the gas-phase reaction Mo(OMe)6 + NH3 → Mo(NH2)(OMe)5 + MeOH was studied in ωB97M-V//PBE0-D3(BJ) (remark: not checked against measurements), where its ΔrH(298 K) equals 47.6 kJ/mol, its ΔG<sub>rxn</sub> at 298 K and 1 bar equals 42 kJ/mol, its ΔG<sub>rxn</sub> at 500 K and 1 bar equals 37 kJ/mol and its ΔG<sub>rxn</sub> at 700 K and 1 bar equals 32 kJ/mol.
the gas-phase reaction Hf(NEt2)4 + NH3 → Hf(NH2)(NEt2)3 + HNEt2 was studied in ωB97M-V//PBE0-D3(BJ) (remark: not checked against measurements), where its ΔrH(298 K) equals 2.5 kJ/mol, its ΔG<sub>rxn</sub> at 298 K and 1 bar equals -10 kJ/mol, its ΔG<sub>rxn</sub> at 500 K and 1 bar equals -21 kJ/mol and its ΔG<sub>rxn</sub> at 700 K and 1 bar equals -32 kJ/mol.
Within ωB97M-V//ωB97X-D3(BJ), the gas-phase silylation ScCp3 + SiH4 → Sc(SiH3)Cp2 + CpH (remark: not checked against measurements) is found to have a reaction enthalpy ΔH<sub>r</sub> (298 K) of 101.6 kJ/mol, a Δ<sub>r</sub>G(100 °C, 1 bar) of 77.3 kJ/mol, a Δ<sub>r</sub>G(200 °C, 1 bar) of 71.5 kJ/mol, a Δ<sub>r</sub>G(300 °C, 1 bar) of 66.0 kJ/mol and a Δ<sub>r</sub>G(400 °C, 1 bar) of 60.5 kJ/mol.
the gas-phase reaction HfCp2Cl2 + Si(O)(OSiH3)2 → Hf(OSi(OSiH3)2(cyclo[CHCHCHCHCH]))CpCl2 (second reactant: a molecular model of a silanone, which is an Si=O; surface modeled: silica) was studied in PW6B95-D3(BJ)//ωB97X-D3(BJ) (remark: not checked against measurements), where its reaction enthalpy ΔH<sub>r</sub> (298 K) equals -232.7 kJ/mol.
gas-phase ligand exchange between MoO<sub>2</sub>Br<sub>2</sub> and BH<sub>3</sub> to form MoH(O)<sub>2</sub>Br and BH<sub>2</sub>Br was studied in PW6B95-D3(BJ)//ωB97X-D3(BJ) (remark: not checked against measurements), where its reaction enthalpy ΔH<sub>r</sub> (298 K) equals 45.9 kJ/mol.
the gas-phase reaction ZnH2 + H2O → ZnH(OH) + H2 was studied in PBE0-D3(BJ) (remark: not checked against measurements), where its ΔrH(298 K) equals -32.1 kJ/mol and its entropy change of the reaction at 298 K and 1 bar equals -8 J/(mol K).
Within r²SCAN-D4//ωB97X-D3(BJ), gas-phase ligand exchange between Co(CH<sub>2</sub>CHCH<sub>2</sub>)(CO)<sub>3</sub> and AlH<sub>3</sub> to form CoH(CO)<sub>3</sub> and AlH<sub>2</sub>(CH<sub>2</sub>CHCH<sub>2</sub>) (remark: not checked against measurements) is found to have a reaction enthalpy ΔH<sub>r</sub> (298 K) of 62.0 kJ/mol.
gas-phase ligand exchange between SiBr<sub>4</sub> and AlH(CH<sub>3</sub>)<sub>2</sub> to form SiHBr<sub>3</sub> and Al(CH<sub>3</sub>)<sub>2</sub>Br was studied in PW6B95-D3(BJ)//ωB97X-D3(BJ) (remark: not checked against measurements), where its reaction enthalpy ΔH<sub>r</sub> (298 K) equals -91.2 kJ/mol.
Within PBE0-D3(BJ)//ωB97X-D3(BJ), the gas-phase protolysis Ni(CH2CHCH2)Cp + CH3OH → Ni(CH2CHCH2)(CH3O) + CpH (remark: the same calculation in ωB97M-V missed its lab check on transition metals' reaction enthalpies) is found to have a reaction enthalpy ΔH<sub>r</sub> (298 K) of 133.1 kJ/mol.
the gas-phase reaction BMe2(NiPr2) → BMe2(NHiPr) + propene was studied in ωB97M-V//PBE0-D3(BJ) (remark: not checked against measurements), where its ΔrH(298 K) equals 49.8 kJ/mol, its ΔG<sub>rxn</sub> at 298 K and 1 bar equals -10 kJ/mol, its ΔG<sub>rxn</sub> at 500 K and 1 bar equals -51 kJ/mol and its ΔG<sub>rxn</sub> at 700 K and 1 bar equals -90 kJ/mol.
Within r²SCAN+rVV10//PBE0-D3(BJ), the gas-phase reaction Si3H8 → SiH3SiH2 + SiH3 (remark: not checked against measurements) is found to have a heat of reaction, ΔH, at 298 K of 290.4 kJ/mol.
the gas-phase reaction ZnMe(iBu) → ZnHMe + Me2C=CH2 was studied in ωB97M(2)//PBE0-D3(BJ) (remark: not checked against measurements), where its ΔrH(298 K) equals 92.2 kJ/mol.